DFT (r2SCAN) run on rock-salt ZrC in Fm-3m, Ta substituting for Zr, 1 in 16 finished: ΔE_sub = 0.31 eV
DFT (r2SCAN) run on polar orthorhombic zirconium dioxide, N on the O site (3-fold site), 1 in 16 finished: ΔE_sub = 5.28 eV
MACE-MPA-0 (machine-learned potential) run on In₃GaP₄ in Amm2, Cd on the In site (site 2 of 2), 1 in 12 finished: ΔE_sub = 0.26 eV
PET-OMat-S (machine-learned potential) run on HfNbS₄ in P3̄m1, Ta on the Nb site, 1 in 4 (remark: doubtful: it includes the strain energy of another functional's geometry) finished: ΔE_sub = -0.18 eV
DFT (PBEsol) run on Li₂TaNbO₆ in R3̄, Hf on the Ta site, 1 in 4 (remark: doubtful) finished: ΔE_sub = 1.04 eV
PET-OMAD-S+D3(BJ) (machine-learned potential) run on BaSrLiReO₆ in F4̄3m, W on the Re site, 1 in 4 finished: ΔE_sub = -1.20 eV
DFT (PBE) run on Cd₄Se₃S in P4̄3m, Te on the S site, 1 in 4 finished: ΔE_sub = 0.38 eV
DFT (PBE) run on HfSiC₂ in P3m1, Ga on the Si site (site 1 of 2), 1 in 8 finished: ΔE_sub = 1.82 eV
PET-MAD-S 1.6 (machine-learned potential) run on TiHfCN in R3m, Na substituting for Hf, 1 in 7 finished: ΔE_sub = 4.23 eV
SevenNet-l3i5+D3(BJ) (machine-learned potential) run on LuSc₂N₃ in C2/m, Sn on the Lu site, 1 in 5 finished: ΔE_sub = 4.23 eV
r2SCAN+SOC run on TiTaSi2 in P-6m2, Hf substituting for Ta, 1 in 9 (remark: doubtful: it includes the strain energy of another functional's geometry) finished: ΔE_sub = -0.08 eV
DFT (PBEsol) run on BCT-zinc oxide, P on the O site, 1 in 16 finished: ΔE_sub = 4.75 eV
MACE-MPA-0 (machine-learned potential) run on PtTe in R3̄m, Bi on the Te site, 1 in 14 (remark: doubtful: it includes the strain energy of another functional's geometry) finished: ΔE_sub = 0.36 eV
DFT (PBEsol) run on disodium phosphate (Na₂HPO₄) in P2₁, Cl on the O site (site 4 of 4), 1 in 16 finished: ΔE_sub = 4.03 eV
MACE-MPA-0+D3(BJ) (machine-learned potential) run on scheelite-type hafnium germanate, Sb on the Ge site, 1 in 4 finished: ΔE_sub = 1.68 eV
optB86b-vdW run on Na₅C₃N₆ in Im3̄m, H on the C site, 1 in 6 (remark: doubtful: it includes the strain energy of another functional's geometry) finished: ΔE_sub = 6.69 eV
PET-OMat-S (machine-learned potential) run on WSiC₂ in P6₃mc, B on the C site (4-fold site), 1 in 16 finished: ΔE_sub = 0.58 eV
PET-OMAD-S (machine-learned potential) run on GeSi3 in P3m1, Mg substituting for Si (next to 1 Ge and 3 Si), 1 in 27 finished: ΔE_sub = 1.78 eV
DFT (PBE) run on trirutile-type magnesium tantalate, Hf on the Ta site, 1 in 8 (remark: doubtful: it includes the strain energy of another functional's geometry) finished: ΔE_sub = 0.54 eV
DFT (PBEsol) run on SrPd₂As₂ in I4/mmm, Ge on the As site, 1 in 10 finished: ΔE_sub = 0.04 eV
PET-MAD-S 1.6 (machine-learned potential) run on barium monogermanide (BaGe) in Cmcm, K on the Ba site, 1 in 16 finished: ΔE_sub = 1.06 eV
DFT (PBEsol) run on Cd₄SeTe₃ in R3m, Al on the Cd site (site 3 of 4), 1 in 16 finished: ΔE_sub = 0.54 eV
rSCAN run on SnGeSiN₄ in Imma, Sb on the Ge site, 1 in 4 (remark: doubtful: it includes the strain energy of another functional's geometry) finished: ΔE_sub = 2.87 eV
DFT (PBEsol) run on AlGa₃As₄ in Pm3̄m, Sn on the Al site, 1 in 4 finished: ΔE_sub = 0.36 eV
DFT (PBE) run on zinc-blende gallium phosphide, Pb on the Ga site, 1 in 16 finished: ΔE_sub = 2.33 eV
SevenNet-l3i5 (machine-learned potential) run on PbZnS₂ in P6₃mc, Bi on the Pb site, 1 in 8 (remark: doubtful: it includes the strain energy of another functional's geometry) finished: ΔE_sub = 0.81 eV
r2SCAN+rVV10 run on SnSiTe in P4/nmm, Br substituting for Te, 1 in 8 (remark: doubtful) finished: ΔE_sub = -1.11 eV
DFT (PBEsol) run on lithium iron arsenide (LiFeAs) in P4/nmm, Sn on the As site, 1 in 8 (remark: doubtful) finished: ΔE_sub = 1.38 eV
r2SCAN+rVV10 run on MnHfO3 in R3c, In substituting for Mn, 1 in 8 (remark: doubtful: it includes the strain energy of another functional's geometry) finished: ΔE_sub = 2.55 eV
PW91 run on Hf₂TiC₃ in P3̄m1, B on the C site (next to 3 Hf and 3 Ti), 1 in 12 (remark: doubtful: it includes the strain energy of another functional's geometry) finished: ΔE_sub = 1.13 eV
DFT (PBEsol) run on Ti4C3 in R-3m, Cd substituting for Ti (site 2 of 2), 1 in 16 finished: ΔE_sub = 2.96 eV
PBE+D3 run on Al₄N₃P in P3m1, S on the P site, 1 in 4 (remark: doubtful: it includes the strain energy of another functional's geometry) finished: ΔE_sub = -0.69 eV